Simulation summary

[r2SCAN meta-GGA] monoclinic HfO2, H in an interstitial position next to a Zr substitutional on Hf (H_i–Zr_Hf), charge -1, C1 symmetry, atom: the defect's H, with 2 Hf, 1 Zr and 4 O as neighbours: single-atom (Einstein) wavenumber (stiffest axis, with all other atoms held) = 1501 cm-1, single-atom (Einstein) wavenumber (middle axis, with all other atoms held) = 1383 cm-1, single-atom (Einstein) wavenumber (softest axis, with all other atoms held) = 915 cm-1
[r2SCAN meta-GGA] Si-I, substitutional N dopant next to a substitutional Au dopant (N_Si–Au_Si), charge -1, Cs symmetry, atom: the defect's N, with 3 Si as neighbours: single-atom (Einstein) wavenumber (stiffest axis, with all other atoms held) = 596 cm-1, single-atom (Einstein) wavenumber (middle axis, with all other atoms held) = 593 cm-1, single-atom (Einstein) wavenumber (softest axis, with all other atoms held) = 327 cm-1
[RPBE at r2SCAN's lattice] β-Si3N4 (#176), P substitutional on Si next to an O substitutional on N (P_Si–O_N), charge 0, Cs symmetry, atom: the defect's O, with 2 Si as neighbours: single-atom (Einstein) wavenumber (stiffest axis, with all other atoms held) = 865 cm-1
[RPBE at r2SCAN's lattice] monoclinic ZrO2 (P21/c), N on O's site next to Ta on Zr's site, charge 0, at a 4-fold site of O, C1 symmetry, atom: the defect's N, with 1 Ta, 3 Zr and 3 O as neighbours: single-atom (Einstein) wavenumber (stiffest axis, with all other atoms held) = 684 cm-1
[r2SCAN meta-GGA] HfZrO4 (Pc), N on O's site next to N on O's site, polar orthorhombic phase, Hf and Zr in alternate (001) planes, charge +4, at a 4-fold site of O, C1 symmetry, atom: the other of the defect's two N, with 1 N, 2 Hf and 1 Zr as neighbours: single-atom (Einstein) wavenumber (stiffest axis, with all other atoms held) = 1549 cm-1, single-atom (Einstein) wavenumber (middle axis, with all other atoms held) = 530 cm-1, single-atom (Einstein) wavenumber (softest axis, with all other atoms held) = 249 cm-1
[RPBE at r2SCAN's lattice] 4H-SiC (#186), S substitutional on C next to a C-on-Si antisite (S_C–C_Si), 4H polytype, charge 0, Cs symmetry, atom: the defect's C, with 3 C as neighbours: single-atom (Einstein) wavenumber (stiffest axis, with all other atoms held) = 754 cm-1
[HSE06 at r2SCAN's lattice] Si2N2O (#36), O-on-N antisite (O_N), charge +1, C1 symmetry, atom: the defect's O, with 3 Si as neighbours: single-atom (Einstein) wavenumber (stiffest axis, with all other atoms held) = 658 cm-1
[r2SCAN meta-GGA] diamond (C), H in an interstitial position next to a substitutional Si dopant (H_i–Si_C), charge +1, C1 symmetry, atom: the defect's H, with 2 C as neighbours: single-atom (Einstein) wavenumber (stiffest axis, with all other atoms held) = 3106 cm-1, single-atom (Einstein) wavenumber (middle axis, with all other atoms held) = 1386 cm-1, single-atom (Einstein) wavenumber (softest axis, with all other atoms held) = 520 cm-1